{"formula": "LaNi2P2", "sg": "I4/mmm, no. 139", "xc": "LDA", "N(E) within ~0.2 eV of E_F [states/eV per atom]": 0.352}
{"formula": "MoN3Ta2", "sg": "P-6m2, no. 187", "xc": "r2SCAN", "N(E) within ~0.2 eV of E_F [states/eV per atom]": 0.375, "arithmetic mean of the Voigt and Reuss shear moduli [GPa]": 205.6, "isotropic Young's modulus in the Voigt–Reuss–Hill (VRH) scheme [GPa]": 517.7, "C11 [GPa]": 637.8, "C12 [GPa]": 183.1, "C13 [GPa]": 211.7}
{"formula": "CsCl-type CaPd", "sg": "Pm-3m, no. 221", "xc": "r2SCAN", "N(E) within ~0.2 eV of E_F [states/eV per atom]": 0.343, "mean Fermi speed [10⁵ m/s]": 7.057, "arithmetic mean of the Voigt and Reuss shear moduli [GPa]": 21.73, "isotropic Young's modulus in the Voigt–Reuss–Hill (VRH) scheme [GPa]": 58.29, "C11 [GPa]": 82.04, "C12 [GPa]": 50.60}
{"formula": "GePdSi", "sg": "I-4m2, no. 119", "xc": "WC", "N(E) within ~0.2 eV of E_F [states/eV per atom]": 0.519, "mean Fermi speed [10⁵ m/s]": 7.396}
{"formula": "Heusler ScPd2Al", "sg": "Fm-3m", "case": "on the lattice of ScPd2Ga", "xc": "r2SCAN", "N(E) within ~0.2 eV of E_F [states/eV per atom]": 0.446, "mean Fermi speed [10⁵ m/s]": 6.733}
{"formula": "L12 HfIr3", "xc": "r2SCAN", "N(E) within ~0.2 eV of E_F [states/eV per atom]": 0.640, "mean Fermi speed [10⁵ m/s]": 5.159, "direction-averaged Drude plasma frequency [eV]": 5.997, "product of resistivity and electron mean free path, averaged over directions [10⁻¹⁶ Ω m²]": 8.559}
{"formula": "Ni3S2Sc2", "sg": "R-3m, no. 166", "xc": "PBEsol", "N(E) within ~0.2 eV of E_F [states/eV per atom]": 0.451, "arithmetic mean of the Voigt and Reuss shear moduli [GPa]": 50.56, "isotropic Young's modulus in the Voigt–Reuss–Hill (VRH) scheme [GPa]": 131.2, "C11 [GPa]": 175.3, "C12 [GPa]": 75.42, "C13 [GPa]": 75.71}
{"formula": "IrRuSi2", "sg": "P4/mmm, no. 123", "xc": "r2SCAN", "N(E) within ~0.2 eV of E_F [states/eV per atom]": 0.597, "mean Fermi speed [10⁵ m/s]": 3.793}
{"formula": "Mo3Nb2", "sg": "R-3m, no. 166", "xc": "PBE+SOC", "N(E) within ~0.2 eV of E_F [states/eV per atom]": 0.576}
{"formula": "NTi", "case": "10 GPa", "xc": "r2SCAN", "N(E) within ~0.2 eV of E_F [states/eV per atom]": 0.393, "mean Fermi speed [10⁵ m/s]": 7.521}
{"formula": "Y2C electride", "sg": "R-3m", "xc": "r2SCAN+rVV10", "N(E) within ~0.2 eV of E_F [states/eV per atom]": 0.754, "mean Fermi speed [10⁵ m/s]": 2.260}
{"formula": "NTa", "sg": "P63/mmc, no. 194", "xc": "PBE", "N(E) within ~0.2 eV of E_F [states/eV per atom]": 0.263, "total energy with respect to the WC structure type [meV per atom]": 213.3, "direction-averaged Drude plasma frequency [eV]": 4.856, "ab-plane unscreened plasma frequency [eV]": 5.011, "Drude plasma energy ħω_p along the c axis [eV]": 4.529, "product of resistivity and electron mean free path, averaged over directions [10⁻¹⁶ Ω m²]": 15.46}
{"formula": "TaGe", "sg": "P63/mmc", "xc": "PBEsol", "N(E) within ~0.2 eV of E_F [states/eV per atom]": 0.867, "mean Fermi speed [10⁵ m/s]": 3.896, "direction-averaged Drude plasma frequency [eV]": 4.787, "ab-plane unscreened plasma frequency [eV]": 4.327, "Drude plasma energy ħω_p along the c axis [eV]": 5.593, "product of resistivity and electron mean free path, averaged over directions [10⁻¹⁶ Ω m²]": 11.07}
{"formula": "LaAuGe", "sg": "P63mc", "case": "at 2 GPa", "xc": "LDA", "remark": "doubtful", "N(E) within ~0.2 eV of E_F [states/eV per atom]": 0.273}
{"formula": "D022 Al3Ta", "case": "6 GPa", "xc": "r2SCAN", "N(E) within ~0.2 eV of E_F [states/eV per atom]": 0.126}
{"formula": "N2NbTi", "sg": "P-6m2, no. 187", "xc": "PBE", "N(E) within ~0.2 eV of E_F [states/eV per atom]": 0.602, "mean Fermi speed [10⁵ m/s]": 2.494}